Mo(C2H5)F3* → Mo(C2H5)F2* + F* on Mo(110) was studied in optB88-vdW//rev-vdW-DF2 (remark: this method puts whole depositions too far uphill), where its reaction energy (each species adsorbed separately) equals -0.04 eV.